{"formula": "unsupported 6-cation-layer ZrO2 (101) slab cleaved from the tetragonal P42/nmc phase", "case": "indexed on a 3.6 × 3.6 × 5.2 Å cell, bare, doped with 1 Nb for Zr and 1 N for O per 45 Å² cell, dopants in the middle layers", "xc": "r²SCAN+rVV10", "remark": "not checked against measurements", "minimum Nb–N distance [angstrom]": 1.87, "average bond vector change in regions remote from the dopants [angstrom]": 0.05}